Simulation summary

- gaseous TaBr2: PBE0-D3(BJ) (remark: a ground state's spin is unsure) energy of the broken-symmetry doublet relative to the quartet 27.1 kJ mol⁻¹
- gaseous CoCl2(C2H4): r2SCAN-D4//PBE0-D3(BJ) energy of the broken-symmetry doublet relative to the quartet 38.1 kJ mol⁻¹
- gaseous IrHF5: ωB97M(2)//PBE0-D3(BJ) energy of the broken-symmetry doublet relative to the quartet 48.6 kJ mol⁻¹
- gaseous TiH: ωB97M(2)//PBE0-D3(BJ) energy of the broken-symmetry doublet relative to the quartet 39.8 kJ mol⁻¹